Formula; Symmetry; System; Theory; Remark; Result
ZnPtHfMg; #216; neutral antisite hafnium on the magnesium sublattice, 32-atom cell; r²SCAN; -; density of states N(E) averaged over approximately EF ± 0.4 eV 0.339 states/eV per atom
Sn2Si7C; #160; nitrogen substitutional on carbon, 1 in 4; GGA-PBEsol; -; density of states N(E) averaged over approximately EF ± 0.4 eV 0.165 states/eV per atom
VWO4; #109; nitrogen substitutional on oxygen (next to 2 V and 1 W), 12.5% N; r2SCAN+D3(BJ)-ATM; -; density of states N(E) averaged over approximately EF ± 0.4 eV 0.320 states/eV per atom
Al3Pt4Sc; #166; -; HSE; -; density of states N(E) averaged over approximately EF ± 0.4 eV 0.255 states/eV per atom
CsCl-type InRh; -; tantalum substitutional on rhodium, 3.12% Ta; GGA-PBEsol; -; density of states N(E) averaged over approximately EF ± 0.4 eV 0.471 states/eV per atom
ZnRhSc2; #225; neutral antisite scandium on the zinc sublattice, 32-atom cell; r2SCAN+SOC; -; density of states N(E) averaged over approximately EF ± 0.4 eV 0.670 states/eV per atom
CaBaSb; #129; neutral antisite barium on the calcium sublattice, 24-atom cell; r2SCAN+SOC; -; density of states N(E) averaged over approximately EF ± 0.4 eV 1.103 states/eV per atom
Ir5Cr4V; #123; cobalt substitutional on iridium (site 3 of 3), 20% Co; LDA; -; density of states N(E) averaged over approximately EF ± 0.4 eV 1.124 states/eV per atom
Ca3MgPd8; P1; neutral Ca vacancy (next to 3 Ca, 1 Mg and 12 Pd), 36-atom cell; r²SCAN; -; density of states N(E) averaged over approximately EF ± 0.4 eV 0.484 states/eV per atom
TaMo3Se6Te2; Cm; neutral Se vacancy (site 3 of 6), 24-atom cell; HSE; doubtful: the average over energy may be far from the value at the Fermi level itself, and can even change the other way; density of states N(E) averaged over approximately EF ± 0.4 eV 0.138 states/eV per atom
VNb8Be6; #6; far pair; HSE; -; density of states N(E) averaged over approximately EF ± 0.4 eV 0.766 states/eV per atom
La3Ag5Zn6; C2/m; neutral Ag-on-La antisite (17-fold site), 28-atom cell; r2SCAN+D4; -; density of states N(E) averaged over approximately EF ± 0.4 eV 0.491 states/eV per atom
AgIrRu6; #123; neutral antisite iridium on the silver sublattice, 32-atom cell; HSEsol; -; density of states N(E) averaged over approximately EF ± 0.4 eV 0.843 states/eV per atom
Pd3Co5; #139; nickel substitutional on cobalt (next to 8 Co and 4 Pd), 1 in 20; r²SCAN; -; "density of states N(E) averaged over approximately EF ± 0.4 eV 0.864 states/eV per atom; spin polarization near the Fermi level -70.50 %; total spin magnetic moment of the cell 41.82 μB; maximum site-projected spin moment 2.061 μB"
Bi2La4AsN2; #12; antimony substitutional on bismuth, 1 in 6; HISS; -; density of states N(E) averaged over approximately EF ± 0.4 eV 0.249 states/eV per atom
WN; P63mc; V substituting for W (site 2 of 2), 1 in 16; r²SCAN; -; density of states N(E) averaged over approximately EF ± 0.4 eV 0.391 states/eV per atom